DFT results

Mo3Cu (No. 10); DFT-HSE06; transverse speed of sound in a polycrystal 2.916 km/s; elastic Debye temperature 398.3 K
Ti3TaNb2Mo3Al3 (No. 35); DFT-HSE06; transverse speed of sound in a polycrystal 3.430 km/s; elastic Debye temperature 448.8 K
Mg3Be2CdTe6 (No. 8); PET-OMat-S (machine-learned potential); transverse speed of sound in a polycrystal 1.931 km/s; elastic Debye temperature 205.9 K
Sc9Hf2Zr (No. 71); MACE-MPA-0 (machine-learned potential); transverse speed of sound in a polycrystal 2.693 km/s; elastic Debye temperature 309.8 K
Mg2HgZnTe4 (Pmm2); DFT-PBEsol; transverse speed of sound in a polycrystal 1.633 km/s; elastic Debye temperature 171.7 K
Li3CaRu2Ga6 (R3m); PET-OMat-S (machine-learned potential); transverse speed of sound in a polycrystal 2.670 km/s; elastic Debye temperature 342.5 K
ZnCd2Ge3As6 (C2); PET-MAD-S 1.6 (machine-learned potential); transverse speed of sound in a polycrystal 2.346 km/s; elastic Debye temperature 268.4 K
LuSc2In2N5 (No. 44); DFT-PBEsol; transverse speed of sound in a polycrystal 3.914 km/s; elastic Debye temperature 563.1 K